Computed values

Task: estimate the LAK on r2SCAN geometries result for a Zn atom (bonded to 4 O; 2.83 Å from the defect) at interstitial H (charge -1; as a hydroxyl; nearest metals Zn at 2.2 Å, Zn at 2.4 Å, Ga at 2.4 Å, Zn at 2.7 Å and Zn at 2.8 Å) in amorphous InGaZnO_x (In/Ga/Zn molar ratio 1/3/6) (remark: such values missed their lab check; a learned potential made the glass; metals trap two of the electrons, and in HSE06 such forms are almost never as stable as charge +1; includes a lasting rearrangement of the glass).
Answer: ⁶⁷Zn quadrupole coupling constant (C_Q) 34.6 MHz

Task: estimate the optB86b-vdW result for a bilayer of α-In2Se3-type Al2Te3 (fourfold side down) in AbBcA BaAcB stacking (stacking notation starts at the bottom, capitals mark anions) (remark: not checked against measurements; rough, as the gap is nearly or fully closed).
Answer: VBM energy with the top-side vacuum level set to zero -5.670 eV and conduction-band minimum (CBM) measured from the upper-surface vacuum level -5.635 eV

Task: estimate the r2SCAN+rVV10 result for the etch step (*O)3Si(NH2) + HF(g) + H2O(g) → (*O)3SiF + H2O(g) + NH3(g) (HF replacing NH2, with H2O as the proton's relay) on α-cristobalite SiO2(101) with 4.9 NH2 per nm² (1.63 nm² cell) (remark: the surface is metastable, as it has a lower form).
Answer: HOMO level of the slab before the etch step (E_vac = 0) -5.93 eV, vacuum-referenced lowest unoccupied eigenvalue of the slab prior to the step -0.50 eV, top of the slab's occupied states relative to vacuum at the end of the step, with any evolved gas removed -5.85 eV and E_LUMO − E_vac of the slab (after the step, any gaseous product desorbed) -0.68 eV

Q: What does DD-PBE0 on HSE06 geometries give for a Cu atom occupying a Ge lattice site (CuGe) in rutile GeO2 (P42/mnm, #136) (spin-3/2 center with charge 0, near-Cs symmetry)?
A: The net spin magnetization summed over all Cu sites is 1.13 electrons, the net spin magnetization summed over all Ge sites is -0.01 electrons and the net spin magnetization summed over all O sites is 1.89 electrons.

Q: What does r2SCAN+rVV10 give for polar orthorhombic (Pca21) ZrO2 with Ga on 6.25% of the cation sites and compensating vacancies on 1.56% of the O sites ((001) thin film, in-plane biaxial strain +1%, one Zr30Ga2O63 quasirandom supercell, homogeneous ferroelectric switching along the Pbcm path in which O²⁻ penetrates the cation planes) (remark: not checked against measurements)?
A: The polarization switching barrier is 138.0 meV per formula unit, the relative energy of the reversed state (initial state = 0, dopants not redistributed) is 9.2 meV per formula unit and the half the switched polarization along c is 73.0 μC/cm².

Task: estimate the transition-state theory on PBEsol with r2SCAN+rVV10's prefactor result for a single W adatom on Cu(111) with Ti in a quarter of its top layer (remark: not checked against measurements; the adatom is metastable, as it's lower once it enters or rearranges the surface; the added element's arrangement is assumed).
Answer: jump rate per path along the easiest diffusion direction at 25 °C 3.4e+10 s⁻¹

Task: estimate the r2SCAN+rVV10 on r2SCAN geometries result for the recoil ejection of H from the surface of pristine W(110) after an uptake of 7.1 H atoms nm⁻² (0.85 nm² slab at 0 K, outermost H launched along the outward normal, 3 bonds to substrate W) (remark: the same calculation in r2SCAN missed its lab check on differences between elements' cohesive energies).
Answer: neutral H removal energy at frozen geometry 3.18 eV

Q: What does HSE06 on r2SCAN geometries give for an O atom (bonded to 1 In and 3 Zn; 3.17 Å from the defect) at interstitial H (charge +1; as a hydroxyl; nearest metals Zn at 2.3 Å, Zn at 2.5 Å, Zn at 2.5 Å, In at 2.6 Å and Zn at 2.7 Å) in amorphous indium-zinc oxide (1:2 In:Zn) (remark: such values missed their lab check; a learned potential made the glass)?
A: The electric quadrupole coupling constant C_Q of the O-17 nucleus is -2.52 MHz.

Task: estimate the B3LYP-D4/C-PCM result for the first intermediate of silicon nitride wet etching by HF with H3O⁺, modelled as aqueous cleavage of the Si-N bond of the cluster SiF3-NHSiF3 (3 further explicit waters, etchant at 1 mol/L, its parts already together, associative path; at this point: adduct).
Answer: internuclear distance of the scissile Si–N bond to the leaving group 1.732 Å

Task: estimate the transition-state theory on RPBE//r2SCAN+rVV10 result for the etch step CF3I(g) → CF3 (on 1 Si) + I (on 1 Si) (CF3I breaking its C-I bond) on clean Si(100)-p(2×2) surface with buckled dimers (in-plane cell area of 1.18 nm²) (remark: not checked against measurements).
Answer: decadic logarithm of the barrier-crossing frequency per vacant site in s⁻¹ from the gas at 1 Torr and 600 °C 0.5, log base 10 of the per-second reaction rate constant of the adsorbed species at 25 °C 5.8 and log base 10 of the per-second reaction rate constant of the adsorbed species at 250 °C 9.0

Task: estimate the DFT (PBEsol) result for an individual nitrogen adatom on the surface of monolayer 1T-ZrS2 (remark: not checked against measurements; the adatom is metastable, as it's lower once it enters or rearranges the surface).
Answer: ΔE_ads from the free atom (negative = exothermic) -2.663 eV

Task: estimate the rev-vdW-DF2 result for Rh(cyclo[C(CH2)CHCHCHCH]) adsorbed on Rh(100) (remark: an adsorbate's ring lies on the surface, and has nearly left its metal).
Answer: shortest bond between an Rh atom of the adsorbate and an Rh atom of the surface 2.50 Å, shortest adsorbate-to-substrate C–Rh bond distance 2.13 Å, length of the Rh–C bond in the adsorbed state 2.05 Å and longest intra-adsorbate C-C bond length 1.49 Å